Compound & Symmetry & Case & Theory & Remark & Result \\
\hline
Ru(CH2CHCHCH2)(PhEt) adsorbed on Ru(10-15) precovered with 11.8 H per nm² & - & 1.69 nm² cell, PhEt: ethylbenzene & r2SCAN+rVV10//rev-vdW-DF2 & the same calculation in rev-vdW-DF2 missed its lab check on clean surfaces; an adsorbate's ring lies on the surface, and has nearly left its metal & adsorption energy (negative if bound) -3.52 eV; change in adsorption energy from the clean surface (positive if weaker) 1.55 eV \\
net process consuming one RhF6(g) and 3/2 Al(CH3)3(g) and producing 3/4 Al(CH3)2F(g), 3/4 AlF3(g) and 3 CH3F(g) per atom of solid Rh deposited & - & - & rev-vdW-DF2 & this method missed its lab check, putting depositions too far uphill & electronic reaction energy -9.84 eV; reaction free energy with each gas at 1 bar (200 °C) -10.94 eV; reaction free energy with each gas at 1 bar (300 °C) -11.18 eV; reaction free energy with each gas at 1 bar (400 °C) -11.42 eV \\
SiO2(101) (α-cristobalite, 4.9 single silanols/nm²) & - & band of the bend of OH bonded to Ge (the higher in wavenumber of 2 such; one mode per cell) at the reacting site after the step Ge-O-H* + HfCl4 → Ge-O-HfCl3* + HCl (earlier: GeCl4 binds at O-H and loses Cl as HCl, then H2O replaces the grafted group's Cl with OH, releasing HCl (three times)), A_cell = 1.6 nm² & r2SCAN+rVV10 & not checked against measurements; the product may have lower forms & infrared intensity (per cell, field normal to the surface) 6.5 km/mol \\
baddeleyite (ZrO2) & - & F_O-Y_Zr complex, charge +1, spin 1/2, on the O site with 3 Zr at a mean 2.09 Å, about C1 symmetry, nucleus: O with 3 Zr at 2.05 to 2.18 Å, 2.82 Å from the atom with the most spin & HSE & - & net p spin on the atom (in its PAW sphere) 0.039 electrons \\
Si0.5Ge0.5(100) slab with one Si-bound OH and one Ge-bound H per dimer, alternating between the two sides of the row & - & F atom (in F6Mo; bonded to Mo; accepting an H bond from O; one of 5 alike) of reacted MoF6 (split into F5Mo (on Ge) and F (on Si)), coverage 0.82 × 10¹⁴ cm⁻² & r2SCAN on r2SCAN+rVV10 geometries & one random arrangement of the alloy; other products may be lower; less sure, as electrons probably drifted into a level that the hole pulls down & Bader charge of F (with the core hole, counting its charge) 0.00 e; adsorbate's gain of Bader electrons with the core hole (which overstates the charge transfer) 0.48 \\
cubic intermetallic Al3Sc & Pm-3m & Cu3Au-type structure, (110) biaxial tension, in-plane strains equal, out-of-plane direction relaxed & RPBE & past the first instability in r2SCAN & mean in-plane true stress (at 26% biaxial strain) 13.3 GPa \\
pre-reactive complex for gas-phase ligand exchange between InF3 and SiH(CH3)3 to form InHF2 and SiF(CH3)3 & - & singlet spin state & r2SCAN-D4//ωB97X-D3(BJ) & not checked against measurements & enthalpy at 298 K relative to the separated reactants -72.9 kJ/mol \\
non-crystalline In–Ga–Zn oxide with [In]:[Ga]:[Zn] = 2:1:3 & - & Zn atom (bonded to 4 O at 1.96 to 2.06 Å), quenched, defect-free, sample ID 3 & r2SCAN with semicore states & such values missed their lab check; a learned potential made the glass & quadrupole coupling C_Q of ⁶⁷Zn -16.8 MHz \\
gas-phase ion-pair formation e⁻ + Pt(MeCp)Me → PtMe⁻ + MeCp⁺ + e⁻ & - & - & CCSD(T)//ωB97X-D3(BJ) & not checked against measurements; a ground state's spin is unsure & thermochemical threshold energy at 0 K 9.08 eV \\
alpha-Al2O3 & R-3c & Y on Al's site next to Zn on Al's site, charge +2, spin 3/2, about C1 symmetry, nucleus: O with 3 Al at 1.91 to 2.13 Å, with the most spin & r2SCAN on HSE06 geometries & the ground state is unsure; in a test radical the isotropic part was over 25% off the all-electron value & isotropic ¹⁷O hyperfine coupling a -27.3 MHz; axial ¹⁷O hyperfine coupling b (A∥ = a + 2b) -32.5 MHz \\
substitutional Mo replacing one N atom at a depth of 0.8 Å beneath the N-terminated ε-TaN(10-11) surface & - & structural relaxation displaces molybdenum from the site & RPBE on rescaled rev-vdW-DF2 geometries & the same calculation in rev-vdW-DF2 missed its lab check on pure metals; reference state: metastable, as a structure with a displaced host atom lies over 1 eV lower & segregation energy (from the like site 4.8 Å deep, negative if this site is favored) -5.86 eV \\
a Ge vacancy near the interface of SiO2 on Si0.5Ge0.5(001) strained to Si & - & 9.0 Å into the Si0.5Ge0.5 from interface 2, at a site bonded to 2 Ge + 2 Si & TASK & one site in one model; one charge is only metastable; a nearby site is lower; a lower state of another sort isn't counted; the defect moves or rebonds away from this site; not converged with the cell's size; the same calculation in HSE06 missed its lab check & transition level above valence band of Si0.5Ge0.5 (-2/-3) 1.17 eV \\